First-principles data

compound  symmetry  case  theory  isotropic ¹⁷O hyperfine coupling a [MHz]  axial ¹⁷O hyperfine coupling b (A∥ = a + 2b) [MHz]  quadrupole coupling eQVzz/h of ¹⁷O [MHz]  net spin on the atom (in its Voronoi cell) [electrons]
monoclinic HfO2  P21/c  Sn on Hf's site next to a vacancy of O, charge -1, spin 1/2, on the O site with 3 Hf at a mean 2.08 Å, about C1 symmetry, nucleus: O with 2 Hf at 2.00 to 2.09 Å and 1 Sn at 2.12 Å, 2.12 Å from the atom with the most spin  DD-PBE0 on HSE06 geometries  -35.5  -5.26  -2.09  0.039